Computed values

r²SCAN gives a regular O site near the HfO2/Si(001) interface (1.2 Å into the amorphous HfO2 from interface 2, the lower (001) face of Si against HfO2, total charge +1, reaction: H in a bond of the channel → H on the interface's O) (remark: one path at one site in one model; the reactants have a lower arrangement; only H's modes are counted; not checked against measurements) a zero-point energy contribution to the forward reaction barrier for hydrogen (¹H) of -0.084 eV, a ZPE correction to the forward barrier (D) of -0.059 eV, a zero-point energy correction to the reverse barrier for hydrogen of -0.187 eV, a ΔZPE‡_rev (D) of -0.132 eV, a ZPE(final state) − ZPE(initial state), H isotope of 0.103 eV and a zero-point energy correction to the reaction energy, with deuterium of 0.073 eV.
rev-vdW-DF2 gives the reaction Mo((CH3)3CN)2(N(CH3)2)2* → Mo((CH3)3CN)2(CH3NCH2)(N(CH3)2)* + H* on Mo(110) precovered with 2.3 (CH3)3CN per nm² (A = 1.75 nm²) a change in forward activation energy on including zero-point energy of -0.16 eV.
r²SCAN predicts that a missing O atom near the interface of noncrystalline SiO2 with the β-Ga2O3(-201) surface (0.4 Å into the amorphous SiO2 from interface 1, total charge +1, reaction: H in the O vacancy → the vacancy + H on a nearby anion) (remark: one path at one site in one model; an end point may not be fully relaxed; the path dips below its start; more than one step, with one saddle converged; the products have a lower arrangement; only H's modes are counted, with one too many at the saddle; not checked against measurements) has a zero-point energy contribution to the forward reaction barrier for hydrogen (¹H) of 0.035 eV, a ZPE correction to the forward barrier (D) of 0.025 eV, a zero-point energy correction to the reverse barrier for hydrogen of -0.013 eV, a ΔZPE‡_rev (D) of -0.009 eV, a ZPE(final state) − ZPE(initial state), H isotope of 0.048 eV and a zero-point energy correction to the reaction energy, with deuterium of 0.034 eV.
r²SCAN predicts that an interface-adjacent O vacancy in the SiO2/4H-SiC(11-20) heterostructure (5.0 Å into the amorphous SiO2 from interface 1, total charge 0, reaction: Si-Si + H2 → Si-H + H-Si) (remark: one path at one site in one model; only H's modes are counted; not checked against measurements) has a zero-point energy contribution to the forward reaction barrier for hydrogen (¹H) of 0.034 eV, a ZPE correction to the forward barrier (D) of 0.024 eV, a zero-point energy correction to the reverse barrier for hydrogen of -0.114 eV, a ΔZPE‡_rev (D) of -0.080 eV, a ZPE(final state) − ZPE(initial state), H isotope of 0.148 eV and a zero-point energy correction to the reaction energy, with deuterium of 0.104 eV.
r²SCAN predicts that Al2O3/Al0.25Ga0.75N(0001) interface with a nearby oxygen vacancy (2.7 Å into the amorphous Al2O3 from interface 1, the Ga face, (0001), of Al0.25Ga0.75N against Al2O3, total charge 0, reaction: the O vacancy + H2 → 2 H on its cations) (remark: one path at one site in one model; only H's modes are counted; not checked against measurements) has a zero-point energy contribution to the forward reaction barrier for hydrogen (¹H) of -0.104 eV, a ZPE correction to the forward barrier (D) of -0.074 eV, a zero-point energy correction to the reverse barrier for hydrogen of -0.073 eV, a ΔZPE‡_rev (D) of -0.051 eV, a ZPE(final state) − ZPE(initial state), H isotope of -0.032 eV and a zero-point energy correction to the reaction energy, with deuterium of -0.022 eV.
r²SCAN gives O vacancy near the amorphous Hf0.5Zr0.5O2/amorphous SiO2 interface (5.6 Å into the amorphous Hf0.5Zr0.5O2 from interface 1, total charge +1, reaction: H in the O vacancy → the vacancy + H on a nearby anion) (remark: one path at one site in one model; an end point may not be fully relaxed; may include a change elsewhere in the stack; a lower spin state wasn't relaxed; only H's modes are counted; not checked against measurements) a zero-point energy contribution to the forward reaction barrier for hydrogen (¹H) of -0.059 eV, a ZPE correction to the forward barrier (D) of -0.042 eV, a zero-point energy correction to the reverse barrier for hydrogen of -0.149 eV, a ΔZPE‡_rev (D) of -0.105 eV, a ZPE(final state) − ZPE(initial state), H isotope of 0.090 eV and a zero-point energy correction to the reaction energy, with deuterium of 0.064 eV.